Calculations on orthorhombic MnHfO2Br2 (space group Pmm2, no. 25) (+3.6% axial strain along [010] at fixed cross-section) with vdW-DF-C09 yield a maximum local spin moment of 4.489 μ_B.